Simulation summary

formula, system, functional, remark, result
the gas-phase dissociation Sc(NMe2)2(OH)⁻ → Sc(NMe2)2 + OH⁻, -, ωB97M-V//ωB97X-D3(BJ), not checked against measurements, E_diss at 0 K 4.03 eV
"cleavage of iodine from surface-bound SiI2, with SiI and I both staying adsorbed, on Mo5Si3(110) terminated by silicon", -, RPBE//rev-vdW-DF2, -, "E_a from the adsorbed reactant 0.31 eV; E_a,app (from the gas-phase reactant) -1.52 eV"
pristine Cu(111) surface, "reaction F* + SiF3* → SiF4 (ligand's removal by a reducing agent's fragment; following SiF4 → SiF3* + F*; the grafted Si is bonded to two Cu of the surface), in-plane supercell area 0.88 nm²", r²SCAN+rVV10, not checked against measurements, "ΔE_rxn (separated products) -0.48 eV; reaction energy to the adsorbed products, before desorption 0.17 eV"
amorphous In-Ga mixed oxide with a molar In-to-Ga ratio of 1:1, "O atom (bonded to 1 In and 2 Ga; 2.51 Å from the defect) at interstitial H (charge +1; as a hydroxyl; nearest metals In at 2.5 Å, Ga at 2.5 Å, Ga at 2.7 Å, Ga at 3.1 Å and Ga at 3.1 Å)", LAK on r²SCAN geometries, such values missed their lab check; a learned potential made the glass; includes a lasting rearrangement of the glass, ¹⁷O NMR quadrupolar coupling parameter C_Q 3.78 MHz
reaction Sc(cyclo[C(CH2)CHCHCHCH])* → Sc* + cyclo[C(CH2)CHCHCHCH]* on Sc/Si-terminated ScSi(010) (axes c < a < b), -, harmonic transition-state theory on optB88-vdW//rev-vdW-DF2, the same calculation in rev-vdW-DF2 missed its lab check on barriers, "log10 of the forward rate coefficient in s⁻¹ at 200 °C -2.8; log10 of the forward rate coefficient in s⁻¹ at 300 °C 0.0; log10 of the forward rate coefficient in s⁻¹ at 400 °C 1.9; log10 of the site-normalized backward rate constant in s⁻¹ at unit coverages, 300 °C 8.1"
Cl2 adsorbate on a clean In0.5Ga0.5As(110) substrate, 0.69 intact molecules per nm², r²SCAN+rVV10, "this method missed its lab check; the alloy is an ordered stand-in; at best metastable, as a reacted form is lower in r2SCAN+rVV10", "electronic adsorption energy ΔE_ads, exothermic negative -0.71 eV"
3C-silicon carbide, "hydrogen–boron complex (H_i–B_C), 3C host, spin-1/2 center with charge +1, roughly C_2v symmetric", r²SCAN on HSE06 geometries, probably depends on the cell's size, total net spin on boron atoms 0.18 electrons; total net spin on carbon atoms 0.69 electrons; total net spin on hydrogen atoms 0.01 electrons; total net spin on silicon atoms 0.11 electrons
a CuInP2S6-type monolayer of AgBiP2S6, "relaxed from a polar start, dipole pointing up", PBEsol, the same calculation in r2SCAN+rVV10 missed its lab check, signed offset of the mobile cation above the layer's midplane 0.486 Å
OH-terminated amorphous InGaZnO4 (6.9 OH nm⁻²), "reaction O-SiH(NMe2)2* + H2O → O-SiH(NMe2)(OH)* + HNMe2 (co-reactant's ligand exchange; following O-H* + SiH(NMe2)3 → O-SiH(NMe2)2* + HNMe2; the grafted Si is bonded to one O of the surface), A_cell = 1.16 nm²", transition-state theory on rev-vdW-DF2//r²SCAN+rVV10, r2SCAN+rVV10 missed its lab check on barriers; a higher saddle may lie on the way; one patch of a glass that a learned potential made, log10 of the barrier-crossing rate in s⁻¹ per vacant site from the gas phase at 100 °C and 1 Torr 0.4; log10 of the barrier-crossing rate in s⁻¹ per vacant site from the gas phase at 200 °C and 1 Torr 0.8; log10 of the barrier-crossing rate in s⁻¹ per vacant site from the gas phase at 300 °C and 1 Torr 1.0; log10 of the barrier-crossing rate in s⁻¹ per vacant site from the gas phase at 400 °C and 1 Torr 1.1; log10 of the rate constant (s⁻¹) for reaction from the adsorbed state at 100 °C 2.2; log10 of the rate constant (s⁻¹) for reaction from the adsorbed state at 200 °C 4.4
gaseous GaCl(OEt), name: chloro(ethoxo)gallium, binary-encounter-Bethe (BEB) theory on G0W0 levels//ωB97X-D3(BJ), this method missed its lab check, σ_max (total electron-impact ionization) 13.9 Å²
"P42/nmc tetragonal HfO2:(Y,H), Y on 6.25% of cation sites, H on 3.12% of anion sites", "zero pressure, one Hf30Y2O62H2 SQS", r²SCAN+rVV10, this method missed its lab check; linear only in small fields, average low-frequency dielectric constant at constant strain 69.7; lowest principal clamped static permittivity ε^S 18.5; middle principal static relative permittivity at fixed strain 79.2; highest principal static k value at fixed strain 111.3
amorphous In-Ga mixed oxide with a molar In-to-Ga ratio of 1:5, "O atom (neighbours Ga at 1.84 Å (which has 4 O), Ga at 1.88 Å (6 O), Ga at 1.98 Å (6 O)), defect-free quenched model 3 in its rearranged, lower-energy state, convolved with a 1 eV broadening function, energy axis calibrated on the observed ZnO peak", LAK with a full core hole on r²SCAN geometries, not checked against measurements; a learned potential made the glass, O K-edge absorption cross section at the 1st of 2 peaks 0.92 Mb; absolute height of the 2nd of 2 peaks in the oxygen K-edge absorption spectrum 1.15 Mb